First-principles data

Task: estimate the HSEsol result for a sheet of CdI2 (+4% biaxial strain in its plane).
Answer: CBM depth below vacuum 3.7 eV

Task: estimate the revPBE+SOC result for bcc indium (+2% uniaxial strain along [111]).
Answer: average DOS within approximately ±0.2 eV of the Fermi level 0.470 states/eV per atom and mean magnitude of the group velocity on the Fermi surface 14.45 10⁵ m/s

Q: What does LDA+U give for cubic spinel trimanganese tetraoxide?
A: The average DOS within approximately ±0.4 eV of the Fermi level is 0.483 states/eV per atom, the spin polarisation of the electronic states near the Fermi level is 99.50 % and the largest local spin magnetic moment μ_spin is 4.334 μ_B.
When Mn3O4 (hausmannite, I41/amd) is measured, the ordered moment is 3.64 μB (for Mn, 4.7 K, octahedral B site).

Task: estimate the GGA-PBEsol result for hexagonal CaKCO₃F (P6̄m2, #187) (-3.6% biaxial strain in the (0001) plane, other dimensions held) (remark: without LO-TO splitting).
Answer: highest phonon wavenumber at q = 0 (without LO–TO splitting) 1501 1/cm

Q: What does RPBE give for trigonal Ge₃Si (P3̄m1, #164) (-0.8% uniaxial strain along [0001])?
A: The strain energy per atom is 0.683 meV per atom and the σ_uniaxial (tensile > 0) is -1.149 GPa.

Task: estimate the GGA-PBEsol result for a 2D slab of NbReS₂Te₂ (+1.2% biaxial strain in its plane).
Answer: average nearest-neighbor distance 2.507 Å, vertical distance between the top and bottom atoms 3.416 Å, smallest first-neighbour distance of sulfur 2.404 Å and longest S–neighbour distance in the first coordination sphere 2.467 Å

Q: What does LDA give for rhombohedral GaScY₂N₄ (R3m, #160)?
A: The atomic volume is 12 Å³/atom.

Task: estimate the LDA result for TiGa (P4/nmm) (on the lattice of TiAl) (remark: without LO-TO splitting).
Answer: highest phonon wavenumber at q = 0 (without LO–TO splitting) 237 1/cm

Q: What does r²SCAN give for orthorhombic Sn₂AgCo (Pmn2₁, #31)?
A: The atomic volume is 20 Å³/atom.

Q: What does PBE+D3(BJ) give for V2Mo2O11 (R-3m)?
A: The G_VRH is 31.63 GPa, the E_VRH is 80.11 GPa, the elastic modulus C11 is 165.7 GPa, the elastic modulus C12 is 73.61 GPa and the elastic modulus C13 is 27.46 GPa.

Q: What does r²SCAN give for B3P2As (I-4m2) (-0.5% uniaxial strain along [100]) (remark: without LO-TO splitting)?
A: The highest phonon wavenumber at q = 0 (without LO–TO splitting) is 796 1/cm.

Q: What does GGA-PBE give for orthorhombic Mo₂C (dimolybdenum carbide) (Pbcn, #60) (at 7.5 GPa)?
A: The atomic volume is 12 Å³/atom.